When a Ge_V center in trigonal V2N (P-31m) is calculated with RPBE on r2SCAN geometries (remark: not checked against measurements), the solution energy of Ge relative to bulk Ge and bulk V is 3.34 eV. When an extra Y atom in amorphous SiOCN with 11% H (charge +1, Fermi level at mid-gap, mean over cells' lowest sites) is calculated with HSE06 on r2SCAN geometries (remark: not checked against measurements; the glass is a bond-switching model), the incorporation energy relative to an isolated Y atom is -5.30 eV.